isolated neutral Te–Ir atom pair, lowest of the calculated electronic states; scalar-relativistic r²SCAN; energy spacing of the two most stable electronic configurations identified at an interatomic distance of 0.4 Å 0.34 eV; energy spacing of the two most stable electronic configurations identified at an interatomic distance of 0.5 Å 0.75 eV; energy spacing of the two most stable electronic configurations identified at an interatomic distance of 0.6 Å 0.45 eV; energy spacing of the two most stable electronic configurations identified at an interatomic distance of 0.7 Å 0.75 eV; energy spacing of the two most stable electronic configurations identified at an interatomic distance of 1.2 Å 0.03 eV; energy spacing of the two most stable electronic configurations identified at an interatomic distance of 1.3 Å 0.89 eV
amorphous InGaZnO4 of low density (4.75 g/cm³), 9 O atoms (those within 4 Å of the defect) at an O vacancy (charge 0; the missing O was bonded to 1 Ga and 2 Zn; nearest metals Ga at 1.5 Å, Zn at 1.7 Å, Zn at 2.8 Å, In at 3.1 Å and Ga at 3.6 Å); DFT-r2SCAN (remark: not checked against measurements; a learned potential made the glass); average O 1s XPS binding-energy shift (initial-state approximation, referenced to the same atoms without the defect) -0.11 eV
Mo(NMe2)4 adsorbed on Co(0001), with a full layer of H in fcc hollows, molecularly adsorbed at 1.19 per nm²; r²SCAN+rVV10; closest-contact distance between adsorbate H and surface Co atoms not bonded to each other 3.03 Å; maximum change in Mo–N bond length upon adsorption -0.022 Å
HfN (space group #225), vacancy-mediated nickel diffusion, substitutional on the N site, paired with V_N; RPBE on r²SCAN geometries (remark: the same calculation in r2SCAN missed its lab check); activation energy of diffusion at a fixed vacancy concentration 2.96 eV
H$_{3}$PO$_{4}$-assisted hydrolysis of the Si–H bond of the silicon cluster model Si(SiH$_{3}$)$_{3}$-H in aqueous solution, 3 additional explicit water molecules, 1 M etchant, direct pathway without adduct formation; B3LYP-D4/C-PCM (remark: this method missed its lab check); Gibbs energy change at 25 °C on going from the structure at the foot of the ωB97M-V barrier to the one at its top 149.4 kJ mol⁻¹
amorphous Si3N4 with 4.3 NH2 and 4.3 NH per nm², reaction N-H* + HfI4 → N-HfI3* + HI, 1.16 nm² cell, gas at 10 Pa; transition-state theory on rev-vdW-DF2//r²SCAN+rVV10 (remark: this method missed its lab check on sticking probabilities; its edge-sharing tetrahedra may be unusually reactive; one patch of a glass that a learned potential made; the slab has a lower form); log10 of the reactive sticking coefficient at 250 °C 0.0
a-InGaZnO (In:Ga:Zn = 1:2:1), O atom (neighbours Zn at 1.92 Å (which has 4 O), In at 2.05 Å (5 O), In at 2.09 Å (5 O); 3.07 Å from the defect) at an O vacancy (charge +1; the missing O was bonded to 2 In, 1 Ga and 1 Zn; nearest metals Zn at 2.1 Å, In at 2.2 Å, In at 2.3 Å, Ga at 2.5 Å and In at 3.3 Å); LAK on r²SCAN geometries (remark: a learned potential made the glass; this form is never the stable one in HSE06); s-orbital spin population in the atom's PAW sphere 0.004 electrons; spin-up minus spin-down p occupancy of the atom's PAW sphere 0.038 electrons
oxidation of the silicon model compound Si(SiH$_{3}$)(OH)$_{2}$–H at the Si–H bond with AcOOH in water, 3 more waters included explicitly, 1 mol dm⁻³ etchant, oxidation proceeds stepwise; PBE0-D3(BJ)/SMD//B3LYP-D4 (remark: this method missed its lab check); reactant-complex free energy at 25 °C, referenced to the free reactants 10.5 kJ mol⁻¹; free energy of TS1 with respect to the isolated reactants at 25 °C (Si–O formation with 3 H transfers) 63.9 kJ mol⁻¹; ΔG of the first intermediate (adduct) vs. separated reactants at 25 °C 50.3 kJ mol⁻¹; ΔG(IM2) relative to isolated reactants (adduct, T = 25 °C) 36.7 kJ mol⁻¹; Gibbs energy of the third transition state relative to the separated reactants (H-O forms, Si-H breaks, O-O breaks and 3 H transfers, 25 °C) 84.0 kJ/mol; relative Gibbs energy of the post-reaction complex (25 °C, separated reactants as zero) -437.9 kJ mol⁻¹
gas-phase dissociation TaF4(SMe) → TaF3(SMe) + F; r²SCAN-D4//ωB97X-D3(BJ) (remark: not checked against measurements); dissociation energy at 0 K 6.04 eV
methyl-capped low-cristobalite SiO$_{2}$(101) with 2.4 trimethylsiloxyl groups and 2.4 OH per nm², etch step (*O)Si(CH3)3 + H2O(g) → *OH + Si(CH3)3(OH)(g) (H2O breaking the last Si-O back bond), surface unit cell of 1.63 nm²; transition-state theory on r²SCAN+rVV10 (remark: this method missed its lab check on barriers; a higher saddle may lie on the way); log10(rate/s⁻¹) per free site, from the gas at 1 Torr and 250 °C -8.7; log10(rate/s⁻¹) per free site, from the gas at 1 Torr and 600 °C -4.6; log10 k (k in s⁻¹) at 25 °C, starting from the adsorbed state -18.0; log10 k (k in s⁻¹) at 250 °C, starting from the adsorbed state -5.1; log10 k (k in s⁻¹) at 600 °C, starting from the adsorbed state 1.7
InP (space group #216), Li_i at the In-terminated core of the Lomer dislocation, Burgers vector 1/2⟨110⟩, line along ⟨110⟩, glide plane (001), core structure: 5/7 ring, one defect per 16.7 Å of line; HSE06 on r²SCAN geometries (remark: the same calculation in r2SCAN missed its lab check in Si; includes the potential of a charged line, which depends on the cell; the crystal between the cell's cores is strongly sheared); defect–dislocation interaction energy, attraction counted as positive, Fermi energy 0.59 eV above the valence band edge 0.50 eV; defect–dislocation interaction energy, attraction counted as positive, Fermi energy 0.91 eV above the valence band edge 0.50 eV
perovskite-type CaTiO$_{3}$, (001) film at +3% biaxial strain, space group Pmn21, pseudocubic axes a ≤ b; DFT-PBEsol (remark: the same calculation in r2SCAN+rVV10 missed its lab check; the cell is polar, so this may be a frozen ferroelectric's response; r2SCAN+rVV10 missed a lab check of how strain shifts anatase's soft mode); soft-mode frequency ω$_{s}$ in the a direction 213 cm⁻¹; frequency of the soft mode polarized along b 213 cm⁻¹; soft-mode wavenumber along c 150 cm⁻¹; fractional soft-mode contribution to ε$_{ion}$ along a 0.20; proportion of the ionic dielectric response along b arising from the soft phonon 0.20; soft-mode dielectric strength normalised to the sum over all polar phonons (E ∥ c) 0.22
bare Ge(100) slab with p(2×2) dimer buckling, Si atom (in H8NSi3; bonded to 3 H and N; Si-N 1.75 Å) of reacted trisilylamine (split into H8NSi3 (on Ge) and H (on Ge)), adsorption density 0.78 nm⁻²; r²SCAN ΔSCF on r²SCAN+rVV10 geometries (remark: not checked against measurements; other products may be lower); chemical shift of the silicon 2p3/2 binding energy relative to silicon bound to 3 H and N in SiH$_{3}$(NSi$_{2}$H$_{6}$) vapour -1.04 eV; initial-state part of the Si 2p3/2 shift (relative to Si bonded to 3 H and N in gaseous SiH3(NSi2H6)) 0.74 eV; final-state (screening) part of the Si 2p3/2 shift (relative to Si bonded to 3 H and N in gaseous SiH3(NSi2H6)) -1.78 eV
a shorted capacitor of tetragonal (P4mm) BaTiO3 (001) between Rh-ended RhAl(001) electrodes, 17 cation planes thick, ending in TiO2, CsCl-type RhAl strained to fit the film, abrupt single-domain model; PBEsol on r²SCAN+rVV10 geometries (remark: the same calculation in HSE06 missed its lab check; the electrode is strained by up to 5.7%; carriers spilled into the film in r2SCAN+rVV10, so barriers and fields reflect a pinned band edge, not the interface); Φ$_{n}$ (P pointing away from the interface) 0.17 eV; Φ$_{n}$ (P pointing toward the interface) -0.27 eV; hole barrier height for polarization directed away from the interface 1.64 eV; Schottky barrier for holes Φ$_{Bp}$ (P toward the contact) 2.08 eV
dimerized Si$_{0.5}$Ge$_{0.5}$(100) (2×1) with one H at each end of every dimer, after O adsorption at an areal density of 19.6 atoms per nm², removal of one surface atom as GeH(g), surface unit cell of 1.23 nm²; rev-vdW-DF2//r²SCAN+rVV10 (remark: not checked against measurements; a rebuilt layer, which a real surface needn't reach; an upper bound; one random arrangement of the alloy); removal energy at the easiest site found, with any ligands taken from the surface 2.11 eV
the reaction Ti(N(CH3)2)2(NH3)Cl* → Ti(N(CH3)2)2(HCl)(NH2)* on N/Ti-terminated TiN(100); rev-vdW-DF2; nitrogen-hydrogen distance in the activated complex (bond being broken) 2.89 Å; forming Cl-H bond distance at the TS 1.30 Å; imaginary frequency of the transition state (magnitude, rigid slab) 195 cm⁻¹; net charge on the adsorbate at the saddle point (Bader partitioning) -0.23 e; zero-point energy correction to the forward activation energy -0.19 eV
H-transfer step from adsorbed CH$_{3}$C(O)CHC(CH$_{2}$)O to the Mo(321) surface, CH$_{3}$C(O)CHC(CH$_{2}$)O* → CH$_{2}$C(O)CHC(CH$_{2}$)O* + H*; harmonic transition-state theory on RPBE//rev-vdW-DF2; 200 °C forward rate constant, log10(k/s⁻¹) 5.7; 300 °C forward rate constant, log10(k/s⁻¹) 6.9; 400 °C forward rate constant, log10(k/s⁻¹) 7.8; log10 of the reverse rate coefficient in s⁻¹ per surface site at 300 °C, for unit coverages of the reacting species 4.4
indium gallium oxide (amorphous, 1 In per 2 Ga), Ga atom (bonded to 4 O; 3.56 Å from the defect) at interstitial H (charge +1; as a hydroxyl; nearest metals Ga at 2.5 Å, Ga at 2.5 Å, Ga at 2.7 Å, Ga at 3.3 Å and Ga at 3.5 Å); DFT-r2SCAN (remark: such values missed their lab check; a learned potential made the glass); C_Q(⁷¹Ga) -11.3 MHz; quadrupolar asymmetry 0.41
N on O's site in amorphous In-Ga oxide (In:Ga = 2:1), at an O site originally bonded to Ga at 1.87 Å, Ga at 1.89 Å, In at 2.41 Å, In at 2.47 Å; DFT-r2SCAN (remark: a learned potential made the glass; not checked against measurements, and a related check on crystals missed; the RPA puts such levels lower in energy; one site in one model); (+1/-1) CTL below the CBM 1.15 eV
gallium zinc oxide (amorphous, 1 Ga per 2 Zn), H atom (neighbours Ga at 1.65 Å (which has 3 O), Zn at 1.85 Å (4 O); nearest O at 2.84 and 2.85 Å) at an O vacancy holding one H (charge +1; as H on metal; the missing O was bonded to 2 Ga and 1 Zn; nearest metals Ga at 1.8 Å, Zn at 1.9 Å, Zn at 2.5 Å, Ga at 3.2 Å and Zn at 3.6 Å); HSE06 on r²SCAN geometries (remark: such values missed their lab check, which had only other elements; a learned potential made the glass; includes a lasting rearrangement of the glass); ²H NMR quadrupolar coupling parameter C_Q 0.058 MHz; quadrupolar asymmetry 0.40
splitting of VCl(g) into atomic vanadium and atomic chlorine; B2GP-PLYP-D3(BJ)//ωB97X-D3(BJ) (remark: not checked against measurements; a ground state's spin is unsure); dissociation energy at 0 K 4.18 eV
bare W(110), reaction HfCp(NMe2)3 → C11H22HfN3* + H* (by C-H scission; HfCp(NMe2)3 = (cyclopentadienyl)tris(dimethylamido)hafnium) at a full inhibitor layer of bis(dimethylamino)dimethylsilane (bound by SiMe2(NMe2)2 → SiC4H12N* + C2H6N*; 1.3 per nm²), 1.48 nm² cell; r²SCAN+rVV10 (remark: the inhibitors move aside, over an unknown barrier); TS bond length of the reacting C–H pair 1.47 Å; TS bond length of the reacting H–W pair 2.30 Å; TS bond length of the reacting C–W pair 2.36 Å
dissociation step *CH$_{2}$OH → *CH$_{2}$ + *OH on the (10$\bar{1}$5) facet of Ru; r²SCAN+rVV10//rev-vdW-DF2 (remark: the same calculation in rev-vdW-DF2 missed its lab check); activation energy from the adsorbed reactant 0.58 eV
GaN, nearest-neighbor Mn$_{\mathrm{Ga}}$–V$_{\mathrm{Ga}}$ pair, net magnetization 2 μB (q = -1), 3 μB (q = -2); DFT-HSE06 (remark: the spin is unsure; may be a broken-symmetry spin state; the carrier changes its orbital on the way; such barriers missed their lab check, and real ones can be far lower); Marcus activation energy for electron capture by the defect in charge state -1 0.27 eV; Marcus activation energy for hole capture by the defect in charge state -2 0.64 eV
regular Si-Si bonding site near the interface of Si(001) with Si$_{4}$O$_{5}$N$_{2}$, at a depth of 1.0 Å in the Si from interface 1; DFT-r2SCAN (remark: one site in one model; shallow levels aren't counted); stable charge state throughout the Si band gap 0.00 e
3C-SiC (space group #216), nearest-neighbor Al$_{\mathrm{Si}}$–B$_{\mathrm{Si}}$ pair, 3C polytype, charge state 0, point group Cs; HSE06 at r²SCAN's lattice; average distance between the defect B atom and 3 neighboring C atoms 1.642 Å
gas-phase dissociation tmeda → CH3NCH2CH2N(CH3)2 + CH3, parent molecule: tetramethylethylenediamine; B2GP-PLYP-D3(BJ)//ωB97X-D3(BJ) (remark: not checked against measurements); dissociation energy at 0 K 3.17 eV
(Mg, Hf)-codoped w-GaN with Mg on 16.7% and Hf on 16.7% of cation sites, σ = 0, monodomain, single SQS configuration, Ga$_{32}$Mg$_{8}$Hf$_{8}$N$_{48}$; r²SCAN+rVV10 (remark: not checked against measurements); piezoelectric coefficient e$_{33}$ 1.66 C/m²; piezoelectric coefficient e$_{31}$ -0.51 C/m²; piezoelectric coefficient e$_{15}$ -0.28 C/m²; effective piezoelectric stress coefficient e$_{31}$,f of a clamped film -1.25 C/m²
orthorhombic (Pca2_1) HfO$_{2}$(001) ferroelectric capacitor with N-terminated VN(111) electrodes at zero bias, 8-cation-layer single-domain film, rock-salt VN electrodes strained to match it, atomically abrupt interfaces, polarization relative to the cubic fluorite phase, layers counted from the interface at the tail of the polarization vector; r²SCAN+rVV10 (remark: not checked against measurements; an electrode reconstructed); out-of-plane component of the cation–anion relative polar displacement for cation layer 2 0.36 Å; out-of-plane component of the cation–anion relative polar displacement for cation layer 3 0.38 Å; out-of-plane component of the cation–anion relative polar displacement for cation layer 4 0.37 Å; out-of-plane component of the cation–anion relative polar displacement for cation layer 5 0.38 Å; out-of-plane component of the cation–anion relative polar displacement for cation layer 6 0.39 Å; out-of-plane component of the cation–anion relative polar displacement for cation layer 7 0.40 Å
TiP-type HfAs, geometry optimized at the r²SCAN level; HSE06 + Boltzmann transport with a constant relaxation time (remark: the same calculation in r2SCAN missed its lab check on Hall coefficients for a constant mean free path); ordinary Hall coefficient R$_{0}$ at 295 K in a weak field parallel to a (negative for electron-like carriers) -21.8 ×10⁻¹⁰ m³/C; ordinary part of the weak-field Hall coefficient at 295 K for H//c (R$_{H}$ < 0 if electron-like) -9.61 ×10⁻¹⁰ m³/C; low-field ordinary Hall constant at 295 K, averaged over field directions (positive if hole-like) -17.8 ×10⁻¹⁰ m³/C
monoclinic HfO$_{2}$ (space group #14), nearest-neighbor H$_{\mathrm{i}}$–O$_{\mathrm{i}}$ pair, q = +1, 3-fold coordinated O site, host O–Hf bond lengths 2.04–2.14 Å; DFT-r2SCAN (remark: such values missed their lab check); initial-state ΔBE(O 1s) vs. defect-free crystal (single atom at r = 0.8 Å from defect center) 1.69 eV; initial-state ΔBE(O 1s) vs. defect-free crystal (single atom at r = 1.7 Å from defect center) 2.13 eV; initial-state ΔBE(O 1s) vs. defect-free crystal (single atom at r = 2.2 Å from defect center) 0.20 eV; initial-state ΔBE(O 1s) vs. defect-free crystal (single atom at r = 2.7 Å from defect center) 2.80 eV; initial-state ΔBE(O 1s) vs. defect-free crystal (single atom at r = 2.8 Å from defect center) 0.35 eV; initial-state ΔBE(O 1s) vs. defect-free crystal (single atom at r = 3.1 Å from defect center) 0.24 eV
amorphous Ga-Zn oxide (Ga:Zn = 2:1), Ga atom (bonded to 4 O; 3.40 Å from the defect) at interstitial H (charge +1; as a hydroxyl; nearest metals Ga at 2.4 Å, Zn at 2.5 Å, Zn at 2.5 Å, Ga at 2.7 Å and Ga at 2.8 Å); HSE06 on r²SCAN geometries (remark: such values missed their lab check; a learned potential made the glass); C_Q(⁷¹Ga) 12.1 MHz